Relaxed structures from a DFT study of Li on Al's site next to S on N's site in AlN (P63mc)

They can include metastable forms, forms that only their symmetry keeps from distorting, and reference structures, such as a clean host or a free molecule. Many lattices were held, and may come from another functional. Learned potentials proposed many of the starting structures, and made any amorphous part.

A supercell with the defect (79 Al, 1 Li, 79 N and 1 S atoms, charge -1), relaxed in r2SCAN:
160
Lattice="-12.4285 0 0 6.2142 -5.3817 9.9579 -1.5536 13.4542 0" pbc="T T T"
Al -12.401 1.79 0.003
Al -7.756 4.493 -0.001
Al -12.407 7.136 0
Al -9.315 7.165 0.003
Al -4.656 9.875 0.001
Al -6.239 12.565 0.006
Al -1.543 9.647 0.085
Al -3.284 12.677 0.09
Li -12.092 12.752 0.17
N -7.759 -0.899 1.907
N -4.661 -0.896 1.905
N -1.586 -0.881 1.948
N -9.315 1.799 1.906
N -6.213 1.79 1.897
N -3.112 1.801 1.903
N -0.009 1.8 1.915
N -10.877 4.479 1.897
N -7.76 4.488 1.906
N -4.66 4.482 1.886
N -1.56 4.486 1.9
N -9.318 7.168 1.907
N -6.211 7.178 1.896
N -3.11 7.17 1.889
N 0.001 7.167 1.9
N -1.558 9.827 1.943
N -10.878 9.856 1.906
N -7.768 9.87 1.89
N -4.655 9.872 1.897
N -10.864 -0.89 2.117
Al -10.875 0.89 2.502
Al -7.774 0.891 2.485
Al -4.662 0.897 2.493
Al -1.552 0.917 2.518
Al -9.323 3.581 2.478
Al -6.208 3.579 2.477
Al -3.109 3.592 2.492
Al -0.003 3.586 2.489
Al -10.877 6.268 2.481
Al -7.762 6.279 2.488
Al -4.658 6.271 2.475
Al -1.555 6.276 2.489
Al -9.323 8.976 2.474
Al -6.215 8.979 2.472
Al -3.12 8.957 2.512
Al 0.016 8.961 2.513
Al -10.883 11.664 2.501
Al -7.773 11.663 2.491
Al -4.675 11.657 2.52
Al -1.535 11.67 2.489
N -9.293 -1.81 4.42
N -6.207 -1.794 4.39
N -3.115 -1.794 4.405
N -0.03 -1.812 4.408
N -7.766 0.896 4.392
N -4.657 0.894 4.394
N -1.556 0.905 4.411
N 1.55 0.932 4.422
N -9.327 3.589 4.377
N -6.203 3.577 4.37
N -3.107 3.588 4.39
N -0.005 3.598 4.395
N -7.761 6.28 4.402
N -4.648 6.27 4.361
N -1.554 6.279 4.386
N 1.545 6.274 4.376
N -9.318 8.975 4.37
N -6.21 8.985 4.361
N -3.116 8.96 4.395
N 0.003 8.964 4.405
Al 1.552 -0.898 4.909
Al -7.762 4.456 4.931
Al -9.342 7.191 4.931
Al -6.177 7.197 4.934
Al -7.761 -0.901 4.985
Al -4.663 -0.9 4.991
Al -1.558 -0.899 4.989
Al -9.321 1.795 4.98
Al -6.212 1.787 4.977
Al -3.11 1.797 4.99
Al -0.001 1.805 4.991
Al -4.661 4.485 4.978
Al -1.558 4.488 4.984
Al 1.554 4.484 4.976
Al -3.108 7.171 4.984
Al -0.004 7.172 4.983
Al -7.765 9.865 4.976
Al -4.662 9.866 4.99
Al -1.561 9.861 4.986
Al 1.56 9.865 4.987
N 1.55 -0.897 6.849
N -7.762 4.454 6.821
N -9.343 7.191 6.822
N -6.173 7.199 6.805
N -6.219 -3.594 6.865
N -3.096 -3.584 6.87
N 0.001 -3.593 6.884
N 3.106 -3.593 6.884
N -7.761 -0.898 6.883
N -4.661 -0.904 6.888
N -1.556 -0.89 6.885
N -6.21 1.786 6.876
N -3.11 1.795 6.885
N -0.005 1.804 6.889
N 3.114 1.794 6.882
N -4.667 4.48 6.865
N -1.557 4.486 6.884
N 1.56 4.489 6.882
N -3.098 7.179 6.864
N 0 7.173 6.878
Al -7.748 6.289 7.175
Al 3.101 -1.788 7.446
Al 1.551 0.89 7.445
Al -6.213 -1.807 7.481
Al -3.103 -1.801 7.48
Al 0.003 -1.793 7.453
Al -7.763 0.892 7.467
Al -4.658 0.889 7.473
Al -1.555 0.9 7.473
Al -6.207 3.582 7.463
Al -3.116 3.593 7.481
Al -0.001 3.595 7.474
Al 3.115 3.586 7.461
Al -4.654 6.284 7.507
Al -1.561 6.283 7.475
Al 1.556 6.287 7.464
Al -6.205 8.973 7.51
Al -3.111 8.964 7.474
Al -0.002 8.969 7.469
Al 3.11 8.974 7.467
N -4.646 -4.323 9.333
N -4.519 6.209 9.33
N -1.546 -4.484 9.371
N 1.552 -4.478 9.373
N 4.628 -4.437 9.37
N -6.232 -1.776 9.376
N -3.08 -1.764 9.375
N 0.002 -1.794 9.361
N 3.095 -1.772 9.355
N -4.647 0.876 9.371
N -1.544 0.901 9.372
N 1.541 0.889 9.354
N 4.659 0.896 9.37
N -6.192 3.53 9.365
N 3.091 3.548 9.365
N -3.097 3.559 9.376
N 0.007 3.596 9.372
S -7.656 6.34 9.386
N -1.528 6.28 9.367
N 1.522 6.291 9.368
Al 1.544 -0.897 9.945
Al 0.001 1.801 9.95
Al 3.089 1.76 9.949
Al -1.561 4.49 9.949
Al -3.113 -3.573 9.951
Al -0.009 -3.589 9.954
Al 3.087 -3.548 9.957
Al -4.657 -0.918 9.952
Al 4.655 -0.897 9.956
Al -4.652 4.508 9.955
Al -3.104 7.158 9.952
